{"formula": "Ti2Co2Sn", "sg": "R-3m", "xc": "DFT (r2SCAN)", "remark": "metallic, and in good metals electrons carry most of the heat", "bulk-to-shear modulus ratio": 1.81, "longitudinal wave speed c_L [km/s]": 5.59, "v_t [km/s]": 3.15, "v_m [km/s]": 3.51, "Debye temperature T_D [K]": 428, "κ_L,min [W/mK]": 1.1}